First-principles data

| formula | symmetry | theory | nearest neighbours (H–O) [Å] | nearest neighbours (P–O) [Å] | nearest neighbours (In–O) [Å] | nearest neighbours (Cs–O) [Å] |
|---|---|---|---|---|---|---|
| CsIn(HPO₄)₂ | P1̄ | r2SCAN | 0.99 | 1.50 | 2.10 | 2.98 |